First-principles data

Task: estimate the HSE06 at r2SCAN's lattice result for Si$_{\mathrm{In}}$–Mg$_{\mathrm{In}}$ in zinc-blende indium phosphide (F$\bar{4}$3m, No. 216) (charge 0, Cs symmetry, local vibrational mode: the 3rd highest of 12 found about its light atoms) (remark: further local modes may be missing).
Answer: harmonic vibrational frequency (64-site supercell, single k-point) 411 cm-1

Q: What does ωB97X-D3(BJ) give for the reactant complex of the gas-phase abstraction RhCl(CO)2 + GeH3 → Rh(CO)2 + GeH3Cl (doublet)?
A: The Rh–Cl distance (bond broken in the reaction) is 2.27 Å, the Rh-Cl MBO (bond broken on reaction) is 0.89, the Ge-Cl internuclear distance for the bond formed in going from reactants to products is 3.16 Å and the Mayer bond order of the Ge–Cl bond formed in the reaction is 0.06.

Task: estimate the r2SCAN on HSE06 geometries result for W$_{\mathrm{Hf}}$–Ca$_{\mathrm{Hf}}$ in m-hafnium oxide (charge -1, spin 1/2, about C1 symmetry, nucleus: Hf with 7 O at 2.03 to 2.33 Å, 3.4 Å from the atom with the most spin).
Answer: N↑ − N↓ in the atom's Voronoi cell 0.010 electrons

Task: estimate the DFT-r2SCAN result for an extra O atom in amorphous Hf41Si11N48 (in one cell, at the most stable site, with nearby atoms Hf 2.13, Hf 2.18, Hf 2.21, Hf 2.34, Hf 2.35 Å away) (remark: a learned potential made the glass).
Answer: O vibrational frequency (frozen host, lowest of three modes) 419 cm-1, middle of the three O normal-mode frequencies in a rigid host 499 cm-1 and O vib. freq. (highest of 3, fixed host) 512 cm-1

Q: What does HSE06 on r2SCAN geometries give for an O atom (bonded to 1 Ga and 3 Zn; 2.97 Å from the defect) at an O vacancy (charge 0; the missing O was bonded to 1 Ga and 2 Zn; nearest metals Zn at 1.3 Å, Ga at 1.6 Å, Zn at 1.7 Å, Zn at 3.4 Å and Ga at 3.5 Å) in amorphous Ga-Zn oxide (Ga:Zn = 1:2) (remark: such values missed their lab check; a learned potential made the glass)?
A: The electric quadrupole coupling constant C_Q of the O-17 nucleus is -2.08 MHz.

Task: estimate the r2SCAN+rVV10 result for a surface Si atom (bonded to 3 Co and 2 Si, and to Cl of the adsorbate; 0.1 Å below the adsorbate-free surface's top heavy atom; one of 2 alike) beside intact adsorbed SnCl4 on bare CoSi2(111), ending in a Si-Co-Si trilayer (coverage 0.91 per nm²) (remark: partly dissociated, with a bond stretched by over 18%; at best metastable, as a reacted form is lower).
Answer: shortest Si–Co bond length 2.21 Å, longest Si–Co bond length 2.33 Å, shortest Si–Si bond length 2.54 Å, maximum bond distance r$_{max}$(Si–Si) 2.59 Å and Si–Cl(ads) bond length 2.26 Å

Task: estimate the HSE06 on r2SCAN geometries result for an O atom (bonded to 3 In and 1 Zn; 3.56 Å from the defect) at interstitial H (charge +1; as a hydroxyl; nearest metals In at 2.6 Å, In at 2.7 Å, In at 2.8 Å, Zn at 3.0 Å and In at 3.1 Å) in amorphous In-Zn oxide (In:Zn = 1:1) (remark: such values missed their lab check; a learned potential made the glass).
Answer: electric quadrupole coupling constant C_Q of the O-17 nucleus -2.07 MHz

Q: What does B3LYP-D4/C-PCM give for the third intermediate in the aqueous cleavage of the Si-N bond of Si(NH2)2(OH)-NHSiH3 (a cluster model of silicon nitride) by water (6 further explicit waters, in pure water, associative path; at this point: adduct)?
A: The internuclear distance of the scissile Si–N bond to the leaving group is 1.739 Å.

Task: estimate the ωB97M-V/SMD//B3LYP-D4 result for the fourth intermediate in the aqueous cleavage of the Si-N bond of Si(NH2)2(OH)-NHSiH3 (a cluster model of silicon nitride) by H3PO4 (4 further explicit waters, etchant at 1 mol/L, associative path; at this point: adduct).
Answer: Si-N WBO (bond to leaving group) 0.62, IAO charge on the central Si atom 1.75 e and IAO-derived partial atomic charge on the N being displaced -1.16 e

Task: estimate the PBEsol ΔSCF on r2SCAN geometries result for an added N atom (bonded to 3 Hf at 2.03 to 2.09 Å; 4.5 Å into the monoclinic HfO2(010) from the electrode's outer plane) at N on O's site (4.5 Å into the monoclinic HfO2(010) from the electrode's outer plane) in a stack of metal-insulator-metal stack (monoclinic HfO$_{2}$(010), Mo(110) electrodes, O excess of 5.6 atoms/nm²) (remark: atoms' shifts narrowly missed their lab check; one small model of the interface; the oxide's binding energies are probably too high).
Answer: Fermi-level-referenced N 1s binding energy (calibrated with one measured line) 395.94 eV

Q: What does HSE06 ΔSCF give for an O atom (bonded to 2 Si at 1.61 to 1.65 Å with an angle of 145°; 4.0 Å from the defect's centre; 0.4 Å into the amorphous SiO2 from the interface) at interstitial O (charge 0; 2.0 Å into the Si from the interface) in a stack of (110)Si/SiO$_{2}$ structure (remark: atoms' shifts narrowly missed their lab check; one small model of the interface)?
A: The O 1s chemical shift relative to the same atom in the absence of the defect is 0.09 eV.

Q: What does transition-state theory on r2SCAN+rVV10 give for the ligand transfer O* + SiF4 → O-SiF3* + F*, which hands F to a top Si atom (originally bonded to 4 O) on amorphous SiO$_{2}$ containing 1.4 free OH per nm² (1.45 nm² cell) (remark: not checked against measurements; one patch of a glass that a learned potential made; the site is in a strained three-membered ring; the surface is metastable, as it has a lower form)?
A: The log10 of the reaction rate per free site (s⁻¹) from the gas at 1 Torr and 150 °C is -4.7, the log10 of the reaction rate per free site (s⁻¹) from the gas at 1 Torr and 250 °C is -3.6, the log10 of the reaction rate per free site (s⁻¹) from the gas at 1 Torr and 350 °C is -2.8, the log10 k (k in s⁻¹) at 150 °C, starting from the adsorbed state is 0.4, the log10 k (k in s⁻¹) at 250 °C, starting from the adsorbed state is 2.5 and the log10 k (k in s⁻¹) at 350 °C, starting from the adsorbed state is 4.0.